Computed values

CuNiPtFe [I-4m2, tetragonal] was studied in r²SCAN, where its density of states within about 0.4 eV of the Fermi energy equals 0.449 states/eV per atom, its DOS spin polarization near E<sub>F</sub> equals -42.74 % and its largest atomic spin magnetic moment equals 3.263 Bohr magnetons.

SnInCo [P4/mbm, tetragonal] (1/1 superlattice) was studied in HISS, where its density of states within about 0.4 eV of the Fermi energy equals 0.368 states/eV per atom.

Pd<sub>3</sub>S [Cmcm, orthorhombic] was studied in PET-MAD-S 1.6 (machine-learned potential), where its volume per atom equals 15.8 Å^3/atom.

Ti<sub>2</sub>Hf<sub>2</sub>Te<sub>3</sub>Se<sub>3</sub> [P-1, triclinic] (2/2 superlattice) was studied in GGA-PBEsol, where its E<sub>form</sub> equals -1.00 eV atom⁻¹.

Sn<sub>2</sub>Ir<sub>2</sub>SeS [Pc, monoclinic] (2/2 superlattice) was studied in PET-OMat-S (machine-learned potential), where its compression modulus equals 118 GPa.

MnMoIr6 [P-6m2] (1 + 1 superlattice) was studied in PBEsol+DMFT, where its largest paramagnetic-state d-shell local moment at long times equals 2.486 Bohr magnetons and its maximum equal-time d-shell moment equals 3.050 Bohr magnetons.

Within GGA-PBEsol, Mg<sub>2</sub>SrBaO<sub>8</sub> [C2, monoclinic] (1/1 superlattice) is found to have a harmonic mean of the directional hole effective masses of 2.039 m_0.

HgZnMg<sub>4</sub>As<sub>4</sub> [P3m1, trigonal] (2/2 superlattice) was studied in HSEsol, where its calculated bandgap equals 0.52 eV.

Ti<sub>4</sub>PtRh<sub>2</sub> [R-3m, rhombohedral] was studied in GGA-PBEsol, where its volume per atom equals 15.7 Å^3/atom.

NiLa [P6<sub>3</sub>/mmc, hexagonal] was studied in HSE (remark: doubtful: it includes the strain energy of another functional's geometry), where its E<sub>form</sub> equals -0.27 eV atom⁻¹. When NiLa (Cmcm) is measured, the formation enthalpy is -49.6 kJ/mol (298 K, high temperature calorimetry).

Within HSE, CuBS2 [I-42d] is found to have a median photon energy of the optical transitions of 7.411 eV.

IrGe [Pnma, orthorhombic] was studied in MS-B86bl, where its density of states within about 0.4 eV of the Fermi energy equals 0.505 states/eV per atom.